DFT results

Crystal; Symmetry; Functional; Formation energy [eV/atom]
SrSbBr; No. 12; r2SCAN+rVV10; -1.66